According to r2SCAN, an iron dopant on a cobalt site (Fe(Co)) (site 2 of 3) in Co₃NiSi₂ [Pmn2₁] (substitution level 1/12) has an a-axis length of 3.705 Å, a length of lattice vector b of 4.871 Å, a c of 7.032 Å, an average of the 13 shortest interatomic distances from the doping site of 2.529 Å and an atomic volume change ΔΩ/Ω0 of 0.626 %. According to PET-OMAD-S+D3(BJ) (machine-learned potential), RhAsTe (1 0 0) [Pca2₁] (thickness t = 9.2 Å) has an E_surf of 1.54 J/m2. At the r²SCAN+D3(BJ) level, the neutral germanium self-interstitial (Geᵢ) in GaGeSe [R3̄m] (24-atom supercell, referenced to the pure elements) (remark: doubtful) shows a formation enthalpy of 3.07 eV. According to HSE03+SOC, Y₂CF₂ (112̄0) [P3̄m1] (thickness t = 5.4 Å) has an E_vac − E_CBM of 2.18 eV. According to r2SCAN, the (100) surface of EuRhSi3 [I4mm] (4.2 Å film) has a work function of 4.25 eV. According to SOGGA, NbRu₂Pt [P4/mmm] has an electronic DOS in a window of about ±0.4 eV centered on the Fermi energy of 0.793 states/eV per atom. At the HISS level, an antimony dopant on a selenium site (Sb(Se)) (4-fold site) in Np₂Se₅ [P4₂/nmc] (5% Sb-doped) shows a total magnetic moment per cell of 27 μB and a largest on-site spin moment of 3.564 μB. According to optB88-vdW, an antimony dopant on a selenium site (Sb(Se)) in stannite copper cadmium germanium selenide [I4̄2m] (substitution level 1/16) (remark: doubtful: it includes the strain energy of another functional's geometry) has a substitution energy E_sub of 1.21 eV. At the BEEF-vdW level, InGa₇P₇As [Cm] shows a computed largest energy gap near the Fermi level of 1.376 eV and a computed occupied-unoccupied gap of 1.376 eV. At the HISS level, TiRh₅ [Cmmm] shows an electronic DOS in a window of about ±0.4 eV centered on the Fermi energy of 0.611 states/eV per atom. According to r2SCAN, a hafnium dopant on a scandium site (Hf(Sc)) (site 2 of 2) in MgSc₄Ag₅ [P4/mmm] (substitution level 1/16) has a substitution energy E_sub of 0.89 eV. At the r2SCAN level, L12 MgPt₃ (1 1 1) (thickness t = 9.0 Å) (remark: doubtful) shows an electronic DOS in a window of about ±0.2 eV centered on the Fermi energy of 0.846 states/eV per atom. According to HISS, Zr3Pt4Si4 [Immm] has a V/N of 16.0 Å3/atom. At the PBEsol level, LaAlGe2 [Cmcm] shows an electronic DOS in a window of about ±0.2 eV centered on the Fermi energy of 0.408 states/eV per atom. According to PET-OMat-S (machine-learned potential), Co₂AgAl [P3m1] has a compression modulus of 137 GPa. At the r2SCAN level, Ti substituting for Ga (site 2 of 2) in Ag2CdZn3Ga2S8 [P1] (1 in 4) shows a substitution energy E_sub of -0.95 eV.